Calculated properties

(010)-oriented CdSe3Zn2 surface (Cc), 6.1 Å thin film; r²SCAN; electron affinity: 3.66 eV
Al2AsP (P4/mmm); vdW-DF3-opt2; volume: 17.4 Å³/atom
(10-11)-oriented Ag3Pt2 surface (R-3m), 7.2 Å thin film; r2SCAN+SOC; work function: 4.73 eV
Ga2Mg3O6 (R3m), Vac_Mg⁰ defect (site 1 of 3), vs. pure elements, 33 atoms/cell; GGA-PBEsol; formation energy: 8.95 eV
Ga8PAs6Sb (Pm), neutral Ga vacancy (site 3 of 8), 32-atom cell, from the pure elements; DFT-LDA (remark: doubtful: it includes the strain energy of another functional's geometry); formation energy: 3.17 eV
(11-20)-oriented CaRh4Sn2Y surface (P-6m2), 11.1 Å thin film; HSE12; calculated band gap: 0.00 eV
(010)-oriented Pb3SeTe2 surface (Pmmn), 12.7 Å thin film; HSE; calculated smallest direct gap: 1.489 eV
Co3Mg4RhSi2 (Amm2); r²SCAN; calculated band gap: 0.00 eV
Al10NbRu2TaTi2 (I4/mmm); r²SCAN; formation energy: -0.36 eV/atom
skippenite (Bi2Se2Te) (R-3m), Si substituting for Se, 1 in 14; rVV10; substitution energy: 2.35 eV
CaPtPdIn (F-43m); GGA-PBEsol; volume: 18.5 Å³/atom
BaSO4 (Pnma), (001) surface, 10.7 Å film; r²SCAN; surface energy: 0.41 J/m2
HfO6Pb2Zr (R-3); r²SCAN; formation energy: -2.80 eV/atom
Ag2Zn8Ga (C2/m), (001) surface, 6.3 Å film; r2SCAN+rVV10 (remark: doubtful: the k-mesh, or the interpolation on it, may be too coarse); work function: 4.44 eV
CoPt2Pd2 (I4/mmm); EAM (force field); elastic constant C44: 83.05 GPa; Poisson's ratio (Hill average): 0.381; longitudinal speed of sound in a polycrystal: 4.528 km/s; transverse speed of sound in a polycrystal: 1.988 km/s; elastic Debye temperature: 277.6 K
(010)-oriented Ag2GaS3 surface (Cc), 6.0 Å thin film; HISS; density of states within about 0.2 eV of the Fermi level: 0.530 states/eV per atom